First-principles data

At the MACE-MPA-0 (machine-learned potential) level, In3GaN4 (P3m1, trigonal) shows an energy of formation of -0.06 eV per atom.
At the GFN1-xTB (tight binding) level, Al2PAs (Cm, monoclinic) (-0.5% axial strain in the [100] direction) shows an energy relative to the unstrained cell of 0.181 meV/atom and a uniaxial stress, positive in tension of -0.538 GPa.